First-principles data

formula; case; method; remark; result
amorphous In-Ga-O with In:Ga = 1:5; "O atom (bonded to 3 Ga; 2.04 Å from the defect) at interstitial H (charge -1; as a hydroxyl; nearest metals Ga at 2.3 Å, Ga at 2.8 Å, Ga at 2.8 Å, Ga at 2.8 Å and Ga at 3.2 Å)"; HSE06 on r²SCAN geometries; "such values missed their lab check; a learned potential made the glass; the structure isn't a minimum in HSE06; metals trap two of the electrons, and in HSE06 such forms are almost never as stable as charge +1; the sign means little, as η is near 1"; quadrupole coupling C_Q of ¹⁷O 3.82 MHz
amorphous In-Ga-Zn oxide (In:Ga:Zn = 3:1:2); "O atom (bonded to 1 In, 1 Ga and 1 Zn; to 1 In, 1 Ga and 2 Zn without the defect; 2.85 Å from the defect) at an O vacancy holding one H (charge -1; as H on metal; the missing O was bonded to 1 In and 2 Zn; nearest metals Zn at 1.8 Å, Zn at 2.0 Å, In at 2.1 Å, In at 3.3 Å and Ga at 3.4 Å)"; r²SCAN; "such values missed their lab check; a learned potential made the glass; it may ionize in a larger cell; metals trap two of the electrons, and in HSE06 such forms are almost never as stable as charge +1"; "quadrupole coupling C_Q of ¹⁷O 4.24 MHz; field-gradient asymmetry η 0.79"
a-In–Ga–Zn–O with cation ratio In:Ga:Zn = 1:3:6; "O atom (bonded to 4 Zn; 3.20 Å from the defect) at interstitial H (charge +1; as a hydroxyl; nearest metals Zn at 2.3 Å, Zn at 2.4 Å, Zn at 2.8 Å, Zn at 2.9 Å and In at 2.9 Å)"; r²SCAN; "such values missed their lab check; a learned potential made the glass"; "quadrupole coupling C_Q of ¹⁷O -1.02 MHz; field-gradient asymmetry η 0.64"
amorphous Ga-Zn-O with Ga:Zn = 2:1; "O atom (bonded to 2 Ga and 1 Zn; 3.46 Å from the defect) at an O vacancy holding one H (charge -1; as H on metal; the missing O was bonded to 2 Ga and 1 Zn; nearest metals Ga at 1.4 Å, Zn at 1.8 Å, Ga at 2.2 Å, Ga at 3.1 Å and Ga at 3.2 Å)"; HSE06 on r²SCAN geometries; "such values missed their lab check; a learned potential made the glass; metals trap two of the electrons"; quadrupole coupling C_Q of ¹⁷O 5.08 MHz